Calculated properties

Fe3Li3O12Te2 (P2, #3) / DFT-r2SCAN / largest site-resolved magnetic moment: 3.92 μ_B / μ_0M_s: 0.00 T / ferromagnetic stabilization energy relative to the lowest competing magnetic order: -122 meV per magnetic atom
CoFePRu (P4/nmm, #129) / DFT-r2SCAN (remark: the magnetic order is undecided) / largest site-resolved magnetic moment: 3.13 μ_B / μ_0M_s: 0.00 T / unsigned degree of spin polarisation at E_F: 0.0 % / ferromagnetic stabilization energy relative to the lowest competing magnetic order: -1 meV per magnetic atom